compound, case, theory, remark, result
substitutional W on an In site with added H near the amorphous HfO₂/amorphous In₃GaZn₂O₈ interface, 1.3 Å from interface 1 on the amorphous In₃GaZn₂O₈ side, HSE06 hybrid DFT, one site in one model; includes a wider rearrangement of the stack; its depth differs with its charge; not checked against measurements, "E_bind of H (isolated-atom reference, positive = stable against loss of the atom), same charge +3 with and without the atom 2.62 eV; H binding energy with E_F at the valence band edge of a-In₃GaZn₂O₈ (free-atom reference, positive = bound) 5.05 eV; E_bind of H (isolated-atom reference, positive = stable against loss of the atom), E_F at mid-gap of amorphous In₃GaZn₂O₈ 3.92 eV; binding energy of H relative to a free H atom (positive if bound), Fermi level at the CBM of amorphous In₃GaZn₂O₈ 2.79 eV"
model 2 of the a-SiO₂/a-InGaZnO₄ interface with a nearby O vacancy and added H, 5.7 Å from interface 1 on the amorphous SiO₂ side, HSE06 hybrid DFT, one site in one model; not checked against measurements, "E_bind of H (isolated-atom reference, positive = stable against loss of the atom), same charge +1 with and without the atom 3.94 eV; E_bind of H (isolated-atom reference, positive = stable against loss of the atom), same charge 0 with and without the atom 1.10 eV; binding energy of H relative to a free H atom (positive if bound), Fermi level at the CBM of amorphous InGaZnO₄ 1.68 eV"
Ge dangling bond (backed by three Ge) with added H near the interface of nitrided GeO2 on Ge(001), 0.9 angstroms inside the germanium from interface 2, HISS, one site in one model; a lower structure may be missing; not checked against measurements, "E_bind of H (isolated-atom reference, positive = stable against loss of the atom), same charge 0 with and without the atom 3.00 eV; energy required to remove H as a free atom with E_F at the top of the Ge valence band 3.00 eV; E_b vs. free H atom (E_F at Ge midgap, positive if bound) 2.84 eV; binding energy relative to an isolated H atom with the Fermi level at the Ge conduction band minimum (positive = bound) 2.38 eV"
a Si dangling bond (backed by three O) with added H near the interface of SiO2 on Si(001) (model 2), 2.6 Å into the amorphous SiO2 from interface 1, HSE06 hybrid DFT, one site in one model; a lower structure may be missing; this method missed its lab check, "E_bind of H (isolated-atom reference, positive = stable against loss of the atom), same charge 0 with and without the atom 4.25 eV; E_b vs. free H atom (E_F at Si midgap, positive if bound) 4.25 eV; binding energy relative to an isolated H atom with the Fermi level at the Si conduction band minimum (positive = bound) 4.25 eV"